Calculated properties

Formula; Case; Theory; Remark; net Ni growth per cycle at 100 °C [atoms/nm²]; net Ni growth per cycle at 200 °C [atoms/nm²]
thermal ALD of nickel on Ni(111) from (η5-cyclopentadienyl)nitrosylnickel, then H2; doses: 10 Pa for 2 s then 100 Pa for 10 s, with 5 s purges; a mean-field microkinetic model on RPBE//rev-vdW-DF2 (worse than guessing on published processes); "this model missed its lab check; the model has no sink for the precursor's carbon, so any that stays limits growth; no growth of Ni; that may be false, as this functional puts deposition too far uphill"; 0.0057; 0.086